Computed values

crystal; space group; system; functional; remark; result
monoclinic LiYI4; P2/m, monoclinic; 2D sheet, 2 layers thick; HSE06+D3; -; "⟨dNN⟩ 3.000 Å; thickness excluding van der Waals radii 10.78 Å; average spacing between neighboring layers 7.200 Å"
rhombohedral RuCo2PtAl4; R-3m, rhombohedral; (11-20)-oriented surface, thickness t = 4.1 Å; MS-PBEl; doubtful: it includes the strain energy of another functional's geometry; γ_surf 2.1 J m-2